cubic AlAs(110)/tetragonal CuGaSe₂(110) stack, lattice match 3; r2SCAN+rVV10 with HSE06 band edges (remark: this method missed its lab check); VBM of AlAs relative to CuGaSe₂ -0.09 eV; CBM of AlAs relative to CuGaSe₂ 0.53 eV
Ba₀.₅Pb₀.₅Hf₀.₇₅Sn₀.₂₅O₃–Sr₀.₅Pb₀.₅SnO₃ heterointerface on a (001) NdScO₃ substrate; a dielectric-dependent hybrid + SOC; VBM of Ba₀.₅Pb₀.₅Hf₀.₇₅Sn₀.₂₅O₃ relative to Sr₀.₅Pb₀.₅SnO₃ -0.073 eV; calculated band gap Eg of Ba₀.₅Pb₀.₅Hf₀.₇₅Sn₀.₂₅O₃ 4.142 eV; calculated band gap Eg of Sr₀.₅Pb₀.₅SnO₃ 3.345 eV
anosovite-type Ta₃N₅(110)/orthorhombic InGaN₂(010) [wurtzite (10-10)] interface; r2SCAN+rVV10; separation work 2.52 J m-2; smallest cross-interface atomic separation 2.12 Å; interfacial dipole energy 0.76 eV
bcc Cr(100)/rhombohedral InSe(0001) interface; r2SCAN+rVV10 (remark: this method failed a lab check: work of separation); separation work 1.36 J m-2